First-principles data

HSE06 hybrid DFT gives a pair made of a H interstitial defect and substitutional Au in diamond cubic Si in Fd-3m (charge 0, spin 1, about Cs symmetry, nucleus: Au with 1 H at 1.71 Å and 4 Si at 2.36 to 2.55 Å, part of the defect and with the most spin) (remark: transition-metal guests' couplings missed their lab check; the ground state is unsure; the orbital term is left out, and may be large) a ¹⁹⁷Au principal hyperfine coupling constant of smallest magnitude of -22.3 MHz, an A(¹⁹⁷Au) principal value (second largest in magnitude) of -23.9 MHz, an A(¹⁹⁷Au) principal value (largest in magnitude) of -50.2 MHz and a core-polarization part of the isotropic ¹⁹⁷Au hyperfine coupling of -3.56 MHz.